Computed values

CH3CH2O adsorbed on Ru(0001) precovered with 1.3 cod per nm², 1.59 nm² cell, cod: 1,5-cyclooctadiene by RPBE//rev-vdW-DF2 (remark: the same calculation in rev-vdW-DF2 missed its lab check on clean surfaces; the clean surface's cell may differ in width) -> change in adsorption energy relative to the clean surface (positive = weaker binding) 0.21 eV
a-InGaZnO4 (6.9 OH/nm²), band of the Ga-O stretch of OH bonded to Ga (mixed with the bend of OH bonded to two Zn; the lower in wavenumber of 2 such; 2 modes per cell) at the reacting site before the step O-H* + AlMe3 → O-AlMe2* + CH4, 1.2 nm² cell by r2SCAN+rVV10 (remark: not checked against measurements; one small patch, and a learned potential made the glass) -> infrared intensity I⊥ (per cell, field perpendicular to the surface plane) 30 km/mol
pristine Mo(110), C atom (bonded to H and 2 C, and to 2 Mo of the surface) of intact adsorbed Mo(C6H6)2, coverage 0.89 per nm² by r2SCAN+rVV10 (remark: partly dissociated, with a bond stretched by over 18%) -> C-H bond distance 1.12 Å, smallest bond length d(C–C) 1.49 Å, maximum bond distance r_max(C–C) 1.50 Å, shortest adsorbate–surface C–Mo distance 2.40 Å, maximum C–Mo bond distance to the substrate 2.46 Å, height h above the top non-H atom of the adsorbate-free slab 1.8 Å
isolated Zr adatom on clean β-Mo2N(001) by transition-state theory on rev-vdW-DF2 (remark: the same calculation in r2SCAN+rVV10 missed its lab check on barriers) -> jump rate per path along the easiest diffusion direction at 25 °C 29 s⁻¹, jump rate per path along the easiest diffusion direction at 100 °C 4200 s⁻¹, jump rate per path along the easiest diffusion direction at 250 °C 1.2e+06 s⁻¹, jump rate per path along the easiest diffusion direction at 400 °C 2.9e+07 s⁻¹
a shorted capacitor of polar (Pca21) Hf0.5Zr0.5O2 (001) between Mo(110) electrodes, 8 cation planes thick, ordered alloy, bcc Mo strained to fit the film, abrupt single-domain model, polarization counted from cubic fluorite, with Hf in place of all the outermost cations at its top interface, polarized away from the top interface by PBEsol with a finer k-mesh on r2SCAN+rVV10 geometries (remark: the same calculation in HSE06 missed its lab check) -> electron Schottky barrier height with polarization pointing away from the interface 1.31 eV, n-type SBH (polarization into the interface) 1.40 eV, depth of the valence-band maximum below the electrode Fermi level (P away from the interface) 2.73 eV, hole Schottky barrier height with polarization pointing toward the interface 2.64 eV
amorphous indium gallium zinc oxide with an atomic ratio of In:Ga:Zn = 1:4:1, O atom (bonded to 1 In, 2 Ga and 1 Zn; 2.57 Å from the defect) at an O vacancy holding one H (charge -1; as H on metal; the missing O was bonded to 3 Ga and 1 Zn; nearest metals Ga at 1.5 Å, Ga at 1.8 Å, Zn at 2.2 Å, Ga at 2.4 Å and Zn at 3.4 Å) by LAK on r2SCAN geometries (remark: such values missed their lab check; a learned potential made the glass; it may ionize in a larger cell; metals trap two of the electrons, and in HSE06 such forms are almost never as stable as charge +1) -> ¹⁷O QCC (C_Q) 2.89 MHz
ZnF2(110), ligand transfer F* + SiCl(CH3)3 → Cl* + SiF(CH3)3, which hands Cl to a top Zn atom (originally bonded to 5 F), 1.65 nm² cell by HSE06-D3(BJ)//r2SCAN+rVV10 (remark: r2SCAN+rVV10 missed its lab check on barriers; a more strongly bound state lies off this path) -> Ea,overall (largest rise from any state to a later one, incl. desorption) 0.92 eV
Si3N4/Al0.25Ga0.75N stack with interfaces on the polar Al0.25Ga0.75N faces, N atom (bonded to 1 Al at 1.89 Å and 3 Ga at 1.93 to 1.98 Å; 3.9 Å from the defect's centre; 1.4 Å into the Al0.25Ga0.75N from the interface at the metal face (0001) of Al0.25Ga0.75N) at interstitial H (charge -1; 2.6 Å into the Al0.25Ga0.75N from the interface at the metal face (0001) of Al0.25Ga0.75N) in a stack by PBEsol ΔSCF on HSE06 geometries (remark: atoms' shifts narrowly missed their lab check; one small model of the interface) -> N 1s core-level shift (CLS) from the mean binding energy inside the Al0.25Ga0.75N in the absence of the defect -0.45 eV, initial-state (IS) core-level shift ΔEIS of N 1s, with the mean binding energy inside the defect-free Al0.25Ga0.75N taken as zero -0.49 eV, screening contribution to the N 1s core-level shift, referenced to the average inside the Al0.25Ga0.75N without the defect 0.04 eV
amorphous gallium-zinc oxide (1:5 Ga:Zn), O atom (bonded to 1 Ga and 2 Zn; 3.01 Å from the defect) at an O vacancy (charge 0; the missing O was bonded to 1 Ga and 2 Zn; nearest metals Zn at 1.6 Å, Zn at 1.6 Å, Ga at 1.6 Å, Zn at 3.2 Å and Zn at 3.4 Å) by LAK on r2SCAN geometries (remark: such values missed their lab check; a learned potential made the glass; the sign means little, as η is near 1) -> ¹⁷O QCC (C_Q) 4.26 MHz
gaseous AlMe3(thf), name: trimethyl(tetrahydrofuran)aluminium by binary-encounter-Bethe (BEB) theory on G0W0 levels//ωB97X-D3(BJ) (remark: not checked against measurements) -> total electron-impact ionization cross section at 10 eV 0.303 Å², total electron-impact ionization cross section at 12 eV 1.09 Å², total electron-impact ionization cross section at 15 eV 3.89 Å², total electron-impact ionization cross section at 20 eV 9.65 Å², total electron-impact ionization cross section at 30 eV 18.1 Å², total electron-impact ionization cross section at 50 eV 24.7 Å²
γ-InSe:Cl (R3m) with 6.25% of Se replaced by Cl (1.1 × 10^21 cm^-3), bulk layered crystal, periodic array of neutral dopants, site beside 3 In (in its layer's upper half, along z), at the undoped r2SCAN+rVV10 lattice, no spin-orbit coupling by HSE06 on r2SCAN+rVV10 geometries (remark: not checked against measurements) -> calculated band gap Eg of the undoped host 1.119 eV
Ir(acac)3* on the Ir(100) surface, acac: acetylacetonate by detailed balance with unit sticking on optB88-vdW//rev-vdW-DF2 (remark: the same calculation in rev-vdW-DF2 missed its lab check on binding energies) -> log10 of the rate constant for desorption in s⁻¹ at 200 °C -11.0, log10 of the rate constant for desorption in s⁻¹ at 300 °C -5.2, log10 of the rate constant for desorption in s⁻¹ at 400 °C -1.1